First-principles data

- the reaction Ni(tmeda)Cl2* → Ni(tmeda)Cl* + Cl* on Ni/Si-terminated NiSi(111) precovered with 5.2 CH3 per nm², 1.54 nm² cell, tmeda: tetramethylethylenediamine: optB88-vdW//rev-vdW-DF2 (remark: the same calculation in rev-vdW-DF2 missed its lab check on clean surfaces' barriers; DFT didn't follow the whole path) activation barrier from the adsorbed reactant 0.99 eV, energy of the transition state relative to the gas-phase reactant 0.17 eV
- loss of one H atom from adsorbed NH3 to the Mo(321) surface, leaving NH2* and H*, at a chlorine precoverage of 7.2 atoms per nm², 1.11 nm² cell: rev-vdW-DF2 (remark: this method missed its lab check on clean surfaces' barriers) activation barrier from the adsorbed reactant 1.00 eV, reverse activation barrier from the separately adsorbed products 1.72 eV, energy of the transition state less that on the clean surface, both relative to the gas 0.37 eV
- CH2C* → CHC* + H* on Ir(100): r²SCAN+rVV10//rev-vdW-DF2 (remark: the same calculation in rev-vdW-DF2 missed its lab check) activation barrier from the adsorbed reactant 0.37 eV
- reaction CH3OH* → CH3* + OH* on Ru(0001) precovered with 2.9 tmm per nm², 1.02 nm² cell, tmm: trimethylenemethane: RPBE//rev-vdW-DF2 (remark: a lower path, on which other bonds change too, may exist; only an estimate, as no saddle converged) activation barrier from the adsorbed reactant 2.81 eV, reverse activation barrier from the separately adsorbed products 2.04 eV, energy of the transition state relative to the gas-phase reactant 2.87 eV
- reaction Ti(N(CH3)2)2Cl2* → Ti(CH3NCH2)(N(CH3)2)Cl2* + H* on Al-terminated γ-TiAl(110) precovered with 3.7 CH3CH(CH2)CH3 per nm², 1.37 nm² cell: r²SCAN+rVV10//rev-vdW-DF2 (remark: the same calculation in rev-vdW-DF2 missed its lab check on clean surfaces' barriers; the surface itself rearranges; the barrier may be too high, as the path starts above the reactants' lowest state; the energy of spin polarization is rev-vdW-DF2's; the layer rearranges into a higher form than its reference, and a lower one may exist; may include a further rebuilding of the surface; the slab's lower magnetic state isn't used) activation barrier from the adsorbed reactant 2.14 eV
- the reaction CH3CH2CH2CH2* → CH3CH2CH2CH* + H* on Si/Ti-terminated C54-TiSi2(131) (axes a < b < c): r²SCAN+rVV10//rev-vdW-DF2 (remark: the same calculation in rev-vdW-DF2 missed its lab check) activation barrier from the adsorbed reactant 0.86 eV
- the reaction Ru(C6H6)(chd)* → Ru(cyclo[CH2CHCHCHCHCH])(C6H6)* + H* on Al-terminated RuAl(100) precovered with 6.2 CH3 per nm², 1.61 nm² cell, chd: 1,3-cyclohexadiene: RPBE//rev-vdW-DF2 (remark: the reactant is unbound in this method, so this means little) activation barrier from the adsorbed reactant 0.95 eV
- dissociation of adsorbed CH3CH2OH into adsorbed CH2CH2OH and H on PF3-precovered Rh(111) (3.0 PF3 per nm²), 1.01 nm² cell: optB88-vdW//rev-vdW-DF2 (remark: the same calculation in rev-vdW-DF2 missed its lab check on clean surfaces' barriers) activation barrier from the adsorbed reactant 0.74 eV, reverse activation barrier from the separately adsorbed products 0.67 eV, energy of the transition state less that on the clean surface, both relative to the gas -0.17 eV
- MoCl4–Cl bond-breaking step MoCl5* → MoCl4* + Cl* on Si-terminated Mo3Si(110) with 5.9 CH3 nm⁻² preadsorbed, 1.35 nm² cell: RPBE//rev-vdW-DF2 (remark: the layer rearranges into a higher form than its reference, and a lower one may exist; the reactant is unbound in this method, so this means little) activation barrier from the adsorbed reactant 0.44 eV
- CoH(PF3)4(ads) → CoH(PF3)3(ads) + PF3(ads) on Co(0001): r²SCAN+rVV10//rev-vdW-DF2 (remark: the same calculation in rev-vdW-DF2 missed its lab check; it probably has a faster way to split; the saddle is mainly another motion than the bond's breaking) activation barrier from the adsorbed reactant 0.53 eV, energy of the transition state relative to the gas-phase reactant -0.23 eV
- reaction Mo((CH3)3CN)2(N(CH3)2)2* → Mo((CH3)3CN)(N(CH3)2)2* + (CH3)3CN* on Si-terminated tetragonal MoSi2(112) precovered with 4.8 Cl per nm², 1.65 nm² cell: rev-vdW-DF2 (remark: this method missed its lab check on clean surfaces' barriers; the surface itself rearranges; the layer rearranges into a higher form than its reference, and a lower one may exist; only an estimate, as no saddle converged) activation barrier from the adsorbed reactant 2.42 eV, energy of the transition state relative to the gas-phase reactant 0.79 eV
- reaction CNH* → NH* + C* on Al-terminated D023-ZrAl3(110): optB88-vdW//rev-vdW-DF2 (remark: the same calculation in rev-vdW-DF2 missed its lab check) activation barrier from the adsorbed reactant 0.47 eV
- Al(C2H5)2Cl* → Al(C2H5)Cl* + C2H5* on Al-terminated Ni2Al3(10-11): optB88-vdW//rev-vdW-DF2 (remark: the same calculation in rev-vdW-DF2 missed its lab check) activation barrier from the adsorbed reactant 0.24 eV, energy of the transition state relative to the gas-phase reactant -1.71 eV
- the reaction Al(N(CH3)2)3* → Al(N(CH3)2)2* + N(CH3)2* on Al/Ni-terminated NiAl(110) precovered with 1.2 iPr-dad per nm², 1.64 nm² cell, iPr-dad: 1,4-diisopropyl-1,4-diazabutadiene: RPBE//rev-vdW-DF2 (remark: the reactant is unbound in this method, so this means little) activation barrier from the adsorbed reactant 0.97 eV
- reaction Co(acac)3* → Co(acac)2* + acac* on Si-terminated CoSi2(111) precovered with 2.0 acac per nm², 1.49 nm² cell, acac: acetylacetonate: optB88-vdW//rev-vdW-DF2 (remark: the same calculation in rev-vdW-DF2 missed its lab check on clean surfaces' barriers; the surface itself rearranges; a lower path may have been missed; DFT didn't follow the whole path) activation barrier from the adsorbed reactant 1.45 eV, energy of the transition state relative to the gas-phase reactant 0.14 eV
- the reaction SiH2Cl2* → SiHCl2* + H* on Si-terminated NiSi2(111) precovered with 1.7 PF3 per nm², 1.15 nm² cell: r²SCAN+rVV10//rev-vdW-DF2 (remark: the same calculation in rev-vdW-DF2 missed its lab check on clean surfaces' barriers; an adsorbed state may be short-lived) activation barrier from the adsorbed reactant 0.54 eV, reverse activation barrier from the separately adsorbed products 1.64 eV